Simulation summary

When Li2Sr2AgAsTe2 in P63/mmc is calculated with r2SCAN+rVV10, the volume is 26.8 Å³/atom.

We ran DFT (r2SCAN) on Sr₂CeZrO₆ in R3 and found that its volume is 15.9 Å³/atom.